| formula | case | functional | remark | N 1s ΔBE due to the defect (initial state, single atom, r = 3.5 Å from the defect centre) [eV] | Zr 3d ΔBE due to the defect (initial state, single atom, r = 3.5 Å from the defect centre) [eV] |
|---|---|---|---|---|---|
| monoclinic ZrO2(010) slab contacted on both sides by TiN(001), with a surplus of 5.5 O atoms nm⁻² | F on O's site (2.0 Å into the monoclinic ZrO2(010) from the electrode's outer plane; nearest its centre are F at 0.0 Å, Ti at 2.1 Å and Zr at 2.1 Å) in a stack | PBEsol on r2SCAN geometries | atoms' shifts narrowly missed their lab check; one small model of the interface | 0.08 | 0.03 |